r2SCAN+rVV10 run on Ba6Au2HI3 [C2/m] finished: Vzz at the H nucleus = -0.02 ×10²¹ V/m²
r²SCAN run on ZrZn2Sn [P4/mmm] finished: PDOS(EF) of zirconium 4d orbitals per eV per atom of Zr = 0.61, PDOS(EF) of zinc 3d orbitals per eV per atom of Zn = 0.008, PDOS(EF) of tin 5s orbitals per eV per atom of Sn = 0.020, PDOS(EF) of tin 5p orbitals per eV per atom of Sn = 0.17
r²SCAN run on CsReF6 [R-3] finished: nearest-neighbour bond length d(Re–F) = 1.89 Å, nearest-neighbour bond length d(Cs–F) = 3.12 Å
r²SCAN run on MgScZrS4 [Imma] finished: hyperbolic spectral bandwidth Δ(ħω) = 0.31 eV, interband ε2 averaged over 800–2500 nm = 1.2
r²SCAN run on Pb4LaSb3O13 [R3m], 121Sb Mössbauer parameters finished: δIS (Sb, rel. to InSb) = 8.26 mm/s, antimony nuclear quadrupole coupling e²Qq = 5.09 mm/s, Vzz at the Sb nucleus = -11.6 ×10²¹ V/m², antimony electric field gradient (EFG) asymmetry parameter = 0.14
HSE run on BiGaSeO6 [P-31c] finished: computed energy gap = 3.11 eV
r2SCAN+U run on Ba4CoRe2O12 [R-3m] finished: 5p orbital population per Ba atom (occupied states) = 5.9, DOS-weighted average of E − E_VBM over occupied Ba 5p states = -10.97 eV, 3d orbital population per Co atom (occupied states) = 7.1, DOS-weighted average of E − E_VBM over occupied Co 3d states = -2.73 eV, 5d orbital population per Re atom (occupied states) = 3.8, DOS-weighted average of E − E_VBM over occupied Re 5d states = -5.36 eV
r²SCAN run on IrGe13Si17P [Pm] finished: 5d orbital population per Ir atom (occupied states) = 8.1, Ir 5d-band center vs. EF (occupied states) = -3.08 eV, 4s orbital population per Ge atom (occupied states) = 1.3, Ge 4s-band center vs. EF (occupied states) = -9.49 eV, 4p orbital population per Ge atom (occupied states) = 2.7, Ge 4p-band center vs. EF (occupied states) = -3.92 eV
r2SCAN+rVV10 shifted to the HSE06 gap run on C6H6N2O2 [P21/c] finished: RI at 589 nm (19° from the c axis) = 1.58, refractive index at 589 nm for light polarized along b = 2.18, refractive index for 589 nm light polarised at an angle of 52° to the a-axis = 2.96
r²SCAN run on BaMg2Zn2Ge2 [R-3m] finished: CIE L* = 77, CIELAB a* (+ red, − green) = 2, CIELAB b* = -5, CIELAB chroma C* = 5
r²SCAN run on MnAmS3 [Pnma] finished: magnetic moment at the Mn site = 3.62 μB, magnetic moment at the Am site = 6.15 μB
HSE run on MgIr2O6 [P42/mnm] finished: valence-band density-of-states effective mass = 3.7 m_e, effective DOS Nv (T = 300 K) = 1.8e+20 cm^-3